Calculations on the reaction [C4H10O3P]* + Mo(PhEt)2 → [C4H10O3P]Mo(PhEt)* + PhEt (Mo(PhEt)2 = bis(ethylbenzene)molybdenum) at a full inhibitor layer of butylphosphonic acid (bound by BuPO3H2 → PC4H10O3* + ½ H2; 5.4 per nm²), less one molecule per cell, on pristine W(110) (1.48 nm² surface unit cell) with r2SCAN+rVV10 (remark: not checked against measurements; from a constrained structure, not a true saddle; the reference layer relaxed to a lower form) yield an energy of the transition state with respect to the separated reactants of 2.76 eV and an activation energy from the adsorbed state of 3.38 eV. With ωB97M-V//r2SCAN+rVV10, we obtain for the reaction O-H* + Hf(MeCp)2Me(OMe) → O-Hf(MeCp)2Me* + MeOH (Hf(MeCp)2Me(OMe) = methoxo(methyl)bis(methylcyclopentadienyl)hafnium) at a full inhibitor layer of (dimethylamino)trimethylsilane (bound by SiMe3(NMe2) + H* → SiC3H9* + C2H7N; 2.5 per nm²) on a-HfO₂ slab with 6.7 surface OH per nm² (1.19 nm² surface unit cell) (remark: not checked against measurements; a surface atom is drawn up, over an unknown barrier; an unconfirmed saddle; one patch of a glass that a learned potential made) an energy of the transition state with respect to the separated reactants of 1.39 eV, an activation energy from the adsorbed state of 2.41 eV and a shift of the transition-state energy by the inhibitor, inhibited less uninhibited surface, each at its best site of 2.14 eV. With optB88-vdW//r2SCAN+rVV10, we obtain for the reaction O-[C3H9Si]* + ZnEt2 → O-ZnEt* + [C3H9Si]Et (ZnEt2 = diethylzinc) at a full inhibitor layer of (dimethylamino)trimethylsilane (bound by SiMe3(NMe2) + H* → SiC3H9* + C2H7N; 2.8 per nm²) on amorphous SiO2 with 4.1 OH per nm² (1.45 nm² cell) (remark: not checked against measurements; one patch of a glass that a learned potential made; the slab has a lower form) an energy of the transition state with respect to the separated reactants of 1.51 eV, an activation energy from the adsorbed state of 2.21 eV, a reaction energy from the separated reactants to the adsorbed products of -0.47 eV and a reaction energy including product desorption, relative to the separated reactants of 0.24 eV. With r2SCAN+rVV10, we obtain for the reaction Ru(EtCp)(dmpd) → Ru(dmpd)* + EtCp* (Ru(EtCp)(dmpd) = (2,4-dimethylpentadienyl)(ethylcyclopentadienyl)ruthenium) at a full inhibitor layer of pyridine (bound by pyridine → C5H4N* + ½ H2; 4.5 per nm²) on bare TiN(100) slab (1.78 nm² surface unit cell) (remark: not checked against measurements; from a constrained structure, not a true saddle) an energy of the transition state with respect to the separated reactants of 7.24 eV, an activation energy from the adsorbed state of 7.88 eV and a shift of the transition-state energy by the inhibitor, inhibited less uninhibited surface, each at its best site of 6.97 eV. With rev-vdW-DF2//r2SCAN+rVV10, we obtain for the reaction Ru(tmm)(CO)3 → C7H5O3Ru* + H* (by C-H scission; Ru(tmm)(CO)3 = tricarbonyl(trimethylenemethane)ruthenium) at a full inhibitor layer of acetic acid (bound by AcOH → C2H3O2* + ½ H2; 7.6 per nm²), less one molecule per cell, on pristine Ru(0001) (1.57 nm² surface unit cell) (remark: not checked against measurements) an energy of the transition state with respect to the separated reactants of 1.83 eV, an activation energy from the adsorbed state of 2.15 eV, a shift of the transition-state energy by the inhibitor, inhibited less uninhibited surface, each at its best site of 4.87 eV and a reaction energy from the separated reactants to the adsorbed products of 1.43 eV. Calculations on the reaction Si-F + H2 → Si-H + HF of one molecule with one Si-F bond in FSG (SiOF) with 7 at.% F (modeled as Si₃₆F₈O₆₈) (F bound to 1 Si is displaced from Si with 1 F and 3 O ligands, at a single representative 1.59 Å bond) with r2SCAN+rVV10 (remark: barely checked against measurements; the glass is a bond-switching model; probably about 0.2 eV too low, to judge by coupled cluster on molecules) yield a saddle-point energy (isolated molecule + pristine glass taken as zero) of 2.56 eV and an ETS − E(lowest state of the molecule beside the bond) of 2.66 eV. Calculations on the reaction O-H* + Ru(tmm)(CO)3 → O-Ru(CO)3(tmm·H)* (Ru(tmm)(CO)3 = tricarbonyl(trimethylenemethane)ruthenium) at a full inhibitor layer of pyridine (bound by pyridine + H* → C5H6N*; 1.4 per nm²), less one molecule per cell, on a-TiO₂ slab with 4.1 surface OH per nm² (1.46 nm² surface unit cell) with r2SCAN+rVV10 (remark: not checked against measurements; one patch of a glass that a learned potential made) yield an energy of the transition state with respect to the separated reactants of 0.21 eV, an activation energy from the adsorbed state of 0.90 eV, a shift of the transition-state energy by the inhibitor, inhibited less uninhibited surface, each at its best site of -0.08 eV and a reaction energy from the separated reactants to the adsorbed products of -0.96 eV. Calculations on the reaction MoCl5 → MoCl4* + Cl* at a full inhibitor layer of acetylacetone (enol) (bound by Hacac + OH* → C5H7O2* + H2O; 3.0 per nm²), less one molecule per cell, on hydroxylated m-ZrO₂(1̄11) with 4.5 bridging OH/nm² (1.33 nm² surface unit cell) with optB88-vdW//r2SCAN+rVV10 (remark: not checked against measurements; an unconfirmed saddle; the reference layer relaxed to a lower form) yield an energy of the transition state with respect to the separated reactants of -1.57 eV and a shift of the transition-state energy by the inhibitor, inhibited less uninhibited surface, each at its best site of 1.15 eV. Calculations on the reaction Hf(NMe2)4 → C8H23HfN4* + H* (by C-H scission; Hf(NMe2)4 = tetrakis(dimethylamido)hafnium) at a full inhibitor layer of ethanol (bound by EtOH → C2H5O* + ½ H2; 5.4 per nm²) on pristine Co(0001) (1.47 nm² surface unit cell) with rev-vdW-DF2//r2SCAN+rVV10 (remark: not checked against measurements; an unconfirmed saddle; the inhibitors move aside, over an unknown barrier) yield an energy of the transition state with respect to the separated reactants of 1.28 eV and an activation energy from the adsorbed state of 1.86 eV. Calculations on the reaction Si-N + HF → Si-F + H-N of one molecule with one Si-N bond in Si-rich a-SiN:H with 13 at.% H (Si₅₂N₅₆H₁₆ model) (local geometry of one bond chosen for a low-lying saddle point: length 1.78 Å, target Si attached to 3 N and 1 Si, departing N attached to 3 Si at 103° and 113° relative to the bond) with PBE0-D3(BJ) on r2SCAN+rVV10 geometries (remark: barely checked against measurements; the glass is a bond-switching model; probably about 0.2 eV too low, to judge by coupled cluster on molecules; the attacked bond doesn't fully break) yield a saddle-point energy (isolated molecule + pristine glass taken as zero) of -0.17 eV and an ETS − E(lowest state of the molecule beside the bond) of 0.30 eV. With r2SCAN+rVV10, we obtain for the reaction Si(OH)(OtBu)3 → Si(OtBu)3* + OH* (Si(OH)(OtBu)3 = tris(tert-butoxy)(hydroxy)silane) on pristine Mo(110) (1.12 nm² surface unit cell) (remark: this method missed its lab check on barriers; crowded by its periodic images) an energy of the transition state with respect to the separated reactants of -1.90 eV. Calculations on the reaction [C6H6N]* + Ru(EtCp)2 → EtCp* + [C6H6N]Ru(EtCp) (Ru(EtCp)2 = bis(ethylcyclopentadienyl)ruthenium) at a full inhibitor layer of aniline (bound by aniline + OH* → C6H6N* + H2O; 4.5 per nm²) on amorphous Al2O3 with 7.2 OH per nm² (1.11 nm² cell) with optB88-vdW//r2SCAN+rVV10 (remark: not checked against measurements; a surface atom is drawn up, over an unknown barrier; an inhibitor lifts off the surface, over an unknown barrier; from a constrained structure, not a true saddle; one patch of a glass that a learned potential made; the slab has a lower form) yield an energy of the transition state with respect to the separated reactants of 4.89 eV and an activation energy from the adsorbed state of 5.77 eV. With rev-vdW-DF2//r2SCAN+rVV10, we obtain for the reaction Hf(NEtMe)4 → Hf(NEtMe)3* + NEtMe* (Hf(NEtMe)4 = tetrakis(ethylmethylamido)hafnium) at a full inhibitor layer of butylphosphonic acid (bound by BuPO3H2 → PC4H10O3* + ½ H2; 5.4 per nm²), less one molecule per cell, on pristine Cu(111) (1.48 nm² surface unit cell) (remark: not checked against measurements; a surface atom is drawn up, over an unknown barrier; from a constrained structure, not a true saddle; the inhibitors move aside, over an unknown barrier; the reference layer relaxed to a lower form) an energy of the transition state with respect to the separated reactants of 3.12 eV, an activation energy from the adsorbed state of 3.67 eV and a shift of the transition-state energy by the inhibitor, inhibited less uninhibited surface, each at its best site of 3.99 eV. Calculations on the reaction Ru(EtCp)* + H2 → RuH(EtCp)* + H* (with that H on an atom that held the fragment) on β-Si3N4(0001) with 6.0 OH and 6.0 NH per nm², carrying the product of O-H* + Ru(EtCp)2 → O-Ru(EtCp)* + EtCpH (1.50 nm² cell) with optB88-vdW//r2SCAN+rVV10 (remark: not checked against measurements; the slab has a lower form) yield an energy of the transition state with respect to the separated reactants of 0.64 eV and a reaction energy from the separated reactants to the adsorbed products of 0.02 eV.